Computed values

- reaction Ir(EtCp)(cod)* → Ir(cyclo[CCH2CH2CHCHCH2CH2CH])(EtCp)* + H* on Ir(211) precovered with 1.1 (EtCp) per nm², 1.82 nm² cell, cod: 1,5-cyclooctadiene: harmonic transition-state theory on rev-vdW-DF2 (remark: this method missed its lab check on clean surfaces' barriers; the layer rearranges into a higher form than its reference, and a lower one may exist; an adsorbate's ring lies on the surface, and has nearly left its metal; the barrier may be far too high, as the path may not begin at the reactant's lowest pose; the search may have missed a lower arrangement of the layer; may be too fast, as any rise to the separated fragments isn't counted) log10(k_f/s⁻¹) at 200 °C 5.0, log10(k_f/s⁻¹) at 300 °C 6.4, log10(k_f/s⁻¹) at 400 °C 7.4
- reaction Al(CH3CH(CH2)CH3)2(dmap)* → Al(CH3CH(CH2)CH3)(dmap)* + CH3CH(CH2)CH3* on Al/Cu-terminated θ-CuAl2(101), dmap: 1-dimethylamino-2-propoxide: harmonic transition-state theory on RPBE//rev-vdW-DF2 log10(k_f/s⁻¹) at 200 °C 0.4, log10(k_f/s⁻¹) at 300 °C 2.5, log10(k_f/s⁻¹) at 400 °C 4.0, common logarithm of the rate constant of the back reaction in s⁻¹ per site, at 300 °C and unit coverages -2.4, log10 of the reactive sticking probability at 300 °C -17.9
- dissociation of adsorbed Ni(CH2CHCH2)2 into adsorbed Ni(CH2CHCH2)(CH2CHCH) and H on CH3-precovered Ni/Si-terminated NiSi(111) (5.2 CH3/nm²), 1.16 nm² cell: harmonic transition-state theory on RPBE//rev-vdW-DF2 (remark: the surface itself rearranges; the layer rearranges into a higher form than its reference, and a lower one may exist; may be too fast, as any rise to the separated fragments isn't counted; the reactant is unbound in this method, so this means little) log10(k_f/s⁻¹) at 200 °C -22.2, log10(k_f/s⁻¹) at 300 °C -16.7, log10(k_f/s⁻¹) at 400 °C -12.8
- N2H4* → 2 NH2* on CH2CHCH2-precovered Rh(211) (2.8 CH2CHCH2/nm²), 1.07 nm² cell: harmonic transition-state theory on RPBE//rev-vdW-DF2 log10(k_f/s⁻¹) at 200 °C 9.7, log10(k_f/s⁻¹) at 300 °C 10.3, log10(k_f/s⁻¹) at 400 °C 10.8, common logarithm of the rate constant of the back reaction in s⁻¹ per site, at 300 °C and unit coverages -2.5
- reaction SiF3N(CH3)2* → N(CH3)2* + SiF3* on Mo/Si-terminated tetragonal MoSi2(110): harmonic transition-state theory on r2SCAN+rVV10//rev-vdW-DF2 (remark: the same calculation in rev-vdW-DF2 missed its lab check on barriers; DFT didn't follow the whole path) log10(k_f/s⁻¹) at 200 °C 7.6, log10(k_f/s⁻¹) at 300 °C 8.4, log10(k_f/s⁻¹) at 400 °C 8.9, common logarithm of the rate constant of the back reaction in s⁻¹ per site, at 300 °C and unit coverages 3.7, log10 of the reactive sticking probability at 300 °C -2.7
- dissociation of adsorbed N2H4 into adsorbed NH2NH and H on Cl-precovered Mo(110) (5.3 Cl atoms per nm²), 1.12 nm² cell: harmonic transition-state theory on rev-vdW-DF2 (remark: this method missed its lab check on clean surfaces' barriers; the layer rearranges into a higher form than its reference, and a lower one may exist) log10(k_f/s⁻¹) at 200 °C 7.7, log10(k_f/s⁻¹) at 300 °C 8.7, log10(k_f/s⁻¹) at 400 °C 9.3, common logarithm of the rate constant of the back reaction in s⁻¹ per site, at 300 °C and unit coverages 0.0
- the reaction Zr(CH3)2(Cp)* → Zr(CH3)2* + (Cp)* on Si-terminated ZrSi2(021) (axes c < a < b): harmonic transition-state theory on rev-vdW-DF2 (remark: this method missed its lab check on barriers; only an estimate, as no saddle converged) log10(k_f/s⁻¹) at 200 °C -7.5, log10(k_f/s⁻¹) at 300 °C -3.9, log10(k_f/s⁻¹) at 400 °C -1.4, common logarithm of the rate constant of the back reaction in s⁻¹ per site, at 300 °C and unit coverages 1.5
- reaction Ti(cyclo[CCHCHCHCH])(Cp)* → Ti(Cp)* + cyclo[CCHCHCHCH]* on N/Ti-terminated TiN(100): harmonic transition-state theory on RPBE//rev-vdW-DF2 log10(k_f/s⁻¹) at 200 °C -5.4, log10(k_f/s⁻¹) at 300 °C -2.1, log10(k_f/s⁻¹) at 400 °C 0.3, common logarithm of the rate constant of the back reaction in s⁻¹ per site, at 300 °C and unit coverages 9.5
- reaction Ru(Me-amd)2(CO)2* → Ru(Me-amd)(CO)2* + Me-amd* on Ru(0001) precovered with 5.7 NH per nm², 1.59 nm² cell, Me-amd: N,N'-dimethylacetamidinate: harmonic transition-state theory on optB88-vdW//rev-vdW-DF2 (remark: the same calculation in rev-vdW-DF2 missed its lab check on clean surfaces' barriers; may be too fast, as any rise to the separated fragments isn't counted) log10(k_f/s⁻¹) at 200 °C 6.5, log10(k_f/s⁻¹) at 300 °C 7.7, log10(k_f/s⁻¹) at 400 °C 8.5, base-10 logarithm of the reaction probability per incident gas molecule at 300 °C, if not blocked by the layer 0.0
- Ni(tmeda)(C2H5)Cl* + H* -> Ni(tmeda)Cl* + C2H6* on the (111) surface of nickel, tmeda: tetramethylethylenediamine: harmonic transition-state theory on optB88-vdW//rev-vdW-DF2 (remark: the same calculation in rev-vdW-DF2 missed its lab check on barriers; the barrier may be far too high, as the path may not begin at the reactant's lowest pose; only an estimate, as no saddle converged; further bonds break past the saddle) log10 of the forward rate constant in s⁻¹ at 200 °C, per site at unit coverages 7.0, log10 of the forward rate constant in s⁻¹ at 300 °C, per site at unit coverages 8.1, log10 of the forward rate constant in s⁻¹ at 400 °C, per site at unit coverages 8.9, common logarithm of the rate constant of the back reaction in s⁻¹ per site, at 300 °C and unit coverages -0.7
- SiCl4* dissociation to SiCl3* + Cl* over Cl-precovered (4.8 nm⁻²), Si-terminated tetragonal WSi2(112), 1.24 nm² cell: harmonic transition-state theory on RPBE//rev-vdW-DF2 (remark: the barrier may be too high, as the path starts above the reactants' lowest state; the surface itself rearranges; the layer rearranges into a higher form than its reference, and a lower one may exist; the reactant is unbound in this method, so this means little) log10(k_f/s⁻¹) at 200 °C -19.7, log10(k_f/s⁻¹) at 300 °C -14.1, log10(k_f/s⁻¹) at 400 °C -10.2
- the reaction Al(Me-amd)* → Al* + Me-amd* on Al/Cu-terminated η2-CuAl(001) (axes b < c < a), Me-amd: N,N'-dimethylacetamidinate: harmonic transition-state theory on optB88-vdW//rev-vdW-DF2 (remark: the same calculation in rev-vdW-DF2 missed its lab check on barriers; the barrier may be far too high, as the path may not begin at the reactant's lowest pose; DFT didn't follow the whole path) log10(k_f/s⁻¹) at 200 °C 8.2, log10(k_f/s⁻¹) at 300 °C 9.2, log10(k_f/s⁻¹) at 400 °C 9.9, common logarithm of the rate constant of the back reaction in s⁻¹ per site, at 300 °C and unit coverages 4.9
- reaction Sc(Me-amd)Cp2* → Sc(Me-amd)(Cp)* + (Cp)* on Al/Sc-terminated Al3Sc(111) precovered with 6.9 CH3 per nm², 2.03 nm² cell, Me-amd: N,N'-dimethylacetamidinate: harmonic transition-state theory on optB88-vdW//rev-vdW-DF2 (remark: the same calculation in rev-vdW-DF2 missed its lab check on clean surfaces' barriers; only an estimate, as no saddle converged; may be too fast, as any rise to the separated fragments isn't counted) log10(k_f/s⁻¹) at 200 °C -8.1, log10(k_f/s⁻¹) at 300 °C -4.7, log10(k_f/s⁻¹) at 400 °C -2.2, base-10 logarithm of the reaction probability per incident gas molecule at 300 °C, if not blocked by the layer -15.9
- splitting of chemisorbed CH3CH(CH3)NCHCH into adsorbed CH3C(CH3)NCHCH and a hydrogen adatom on Al-terminated NiAl(100): harmonic transition-state theory on RPBE//rev-vdW-DF2 log10(k_f/s⁻¹) at 200 °C 2.4, log10(k_f/s⁻¹) at 300 °C 4.1, log10(k_f/s⁻¹) at 400 °C 5.3, common logarithm of the rate constant of the back reaction in s⁻¹ per site, at 300 °C and unit coverages 5.5
- reaction Si(CH3)2(N(CH3)2)* → Si(CH3)(N(CH3)2)* + CH3* on W(110): harmonic transition-state theory on rev-vdW-DF2 (remark: this method missed its lab check on barriers) log10(k_f/s⁻¹) at 200 °C 7.4, log10(k_f/s⁻¹) at 300 °C 8.4, log10(k_f/s⁻¹) at 400 °C 9.1, common logarithm of the rate constant of the back reaction in s⁻¹ per site, at 300 °C and unit coverages 2.3
- CH3CCC(ads) → CH2CCC(ads) + H(ads) on CoSi2(110) with mixed Co/Si termination: harmonic transition-state theory on RPBE//rev-vdW-DF2 log10(k_f/s⁻¹) at 200 °C 5.4, log10(k_f/s⁻¹) at 300 °C 6.7, log10(k_f/s⁻¹) at 400 °C 7.6, common logarithm of the rate constant of the back reaction in s⁻¹ per site, at 300 °C and unit coverages 10.6
- MoNBr3* dissociation to MoBr3* and N* on β-Mo2N(001) (Mo/N termination): harmonic transition-state theory on optB88-vdW//rev-vdW-DF2 (remark: the same calculation in rev-vdW-DF2 missed its lab check on barriers; the barrier may be far too high, as the path may not begin at the reactant's lowest pose; a reactant or product has no intact minimum; further bonds break past the saddle) log10(k_f/s⁻¹) at 200 °C -0.6, log10(k_f/s⁻¹) at 300 °C 1.7, log10(k_f/s⁻¹) at 400 °C 3.4
- the reaction Ru(EtCp)2* → Ru(EtCp)* + (EtCp)* on Al-terminated RuAl(100) precovered with 6.2 CH3 per nm², 1.61 nm² cell: harmonic transition-state theory on r2SCAN+rVV10//rev-vdW-DF2 (remark: the same calculation in rev-vdW-DF2 missed its lab check on clean surfaces' barriers; only an estimate, as no saddle converged; may be too fast, as any rise to the separated fragments isn't counted) log10(k_f/s⁻¹) at 200 °C -15.7, log10(k_f/s⁻¹) at 300 °C -10.8, log10(k_f/s⁻¹) at 400 °C -7.4, base-10 logarithm of the reaction probability per incident gas molecule at 300 °C, if not blocked by the layer -21.1
- reaction SiH3CH3* → CH3* + SiH3* on Ni-terminated δ-Ni2Si(100) (axes b < a < c) precovered with 2.9 CH2CHCH2 per nm², 1.05 nm² cell: harmonic transition-state theory on optB88-vdW//rev-vdW-DF2 (remark: the same calculation in rev-vdW-DF2 missed its lab check on clean surfaces' barriers; the layer rearranges into a higher form than its reference, and a lower one may exist; the barrier may be too high, as the path starts above the reactants' lowest state; an earlier saddle may be higher) log10(k_f/s⁻¹) at 200 °C -1.0, log10(k_f/s⁻¹) at 300 °C 1.4, log10(k_f/s⁻¹) at 400 °C 3.0, common logarithm of the rate constant of the back reaction in s⁻¹ per site, at 300 °C and unit coverages 5.3
- the reaction Co(Me-amd)2* + O* → Co(Me-amd)* + CH3NC(CH3)(O)NCH3* on Co(0001), Me-amd: N,N'-dimethylacetamidinate: harmonic transition-state theory on rev-vdW-DF2 (remark: this method missed its lab check on barriers; the saddle has no imaginary mode on a rigid slab; the barrier may be too low, as DFT didn't follow the whole path; DFT didn't follow the whole path) log10 of the forward rate constant in s⁻¹ at 200 °C, per site at unit coverages -9.3, log10 of the forward rate constant in s⁻¹ at 300 °C, per site at unit coverages -5.3, log10 of the forward rate constant in s⁻¹ at 400 °C, per site at unit coverages -2.4, common logarithm of the rate constant of the back reaction in s⁻¹ per site, at 300 °C and unit coverages 6.5
- reaction Ta(CH3)3Cl2* → Ta(CH3)3Cl* + Cl* on Al-terminated Al3Ta(110) precovered with 5.0 C2H5 per nm², 1.4 nm² cell: harmonic transition-state theory on optB88-vdW//rev-vdW-DF2 (remark: the same calculation in rev-vdW-DF2 missed its lab check on clean surfaces' barriers; the barrier may be too high, as the path starts above the reactants' lowest state; the layer rearranges into a higher form than its reference, and a lower one may exist; may be too fast, as any rise to the separated fragments isn't counted) log10(k_f/s⁻¹) at 200 °C 1.6, log10(k_f/s⁻¹) at 300 °C 3.7, log10(k_f/s⁻¹) at 400 °C 5.2, base-10 logarithm of the reaction probability per incident gas molecule at 300 °C, if not blocked by the layer -8.6
- the reaction CH3O* → CH3* + O* on Si-terminated Mo5Si3(110): harmonic transition-state theory on rev-vdW-DF2 (remark: this method missed its lab check on barriers) log10(k_f/s⁻¹) at 200 °C 1.5, log10(k_f/s⁻¹) at 300 °C 3.8, log10(k_f/s⁻¹) at 400 °C 5.5, common logarithm of the rate constant of the back reaction in s⁻¹ per site, at 300 °C and unit coverages -5.1
- SiI3(ad) → SiI2(ad) + I(ad) on Co/Si-terminated CoSi(100) precovered with 7.7 × 10¹⁴ O atoms/cm², 1.17 nm² cell: harmonic transition-state theory on r2SCAN+rVV10//rev-vdW-DF2 (remark: the same calculation in rev-vdW-DF2 missed its lab check on clean surfaces' barriers; the surface itself rearranges; the energy of spin polarization is rev-vdW-DF2's; the layer rearranges into a lower form than its reference; the layer has a lower arrangement that the search missed; the saddle has no imaginary mode on a rigid slab; counts from the reactant's rearranged layer; the slab's lower magnetic state isn't used) log10(k_f/s⁻¹) at 200 °C 9.9, log10(k_f/s⁻¹) at 300 °C 10.4, log10(k_f/s⁻¹) at 400 °C 10.7
- the reaction Al(iPr-amd)Cl2* → AlCl2* + iPr-amd* on Al-terminated Ni2Al3(10-11), iPr-amd: N,N'-diisopropylacetamidinate: harmonic transition-state theory on optB88-vdW//rev-vdW-DF2 (remark: the same calculation in rev-vdW-DF2 missed its lab check on barriers) log10(k_f/s⁻¹) at 200 °C 5.9, log10(k_f/s⁻¹) at 300 °C 7.3, log10(k_f/s⁻¹) at 400 °C 8.3, common logarithm of the rate constant of the back reaction in s⁻¹ per site, at 300 °C and unit coverages 1.5, log10 of the reactive sticking probability at 300 °C 0.0
- the reaction Al(CH3CH(CH2)CH3)Br* → Al(CH3CH(CH2)CH3)* + Br* on Al-terminated D023-ZrAl3(110): harmonic transition-state theory on rev-vdW-DF2 (remark: this method missed its lab check on barriers) log10(k_f/s⁻¹) at 200 °C 10.9, log10(k_f/s⁻¹) at 300 °C 11.1, log10(k_f/s⁻¹) at 400 °C 11.3, common logarithm of the rate constant of the back reaction in s⁻¹ per site, at 300 °C and unit coverages 11.0
- the reaction Si2H6* + Cl* → SiH3SiH2* + HCl* on Ru/Si-terminated CsCl-type RuSi(110) precovered with 7.2 Cl per nm², 0.97 nm² cell: harmonic transition-state theory on rev-vdW-DF2 (remark: this method missed its lab check on clean surfaces' barriers; the surface itself rearranges; the layer rearranges into a higher form than its reference, and a lower one may exist; the barrier may be far too high, as the path may not begin at the reactant's lowest pose) log10 of the forward rate constant in s⁻¹ at 200 °C, per site at unit coverages -0.9, log10 of the forward rate constant in s⁻¹ at 300 °C, per site at unit coverages 1.8, log10 of the forward rate constant in s⁻¹ at 400 °C, per site at unit coverages 3.7